DFT results

r2SCAN run on Y6PbGe3Si4 (P1) finished: mean distance from Pb to its 9 nearest neighbours = 3.110 Å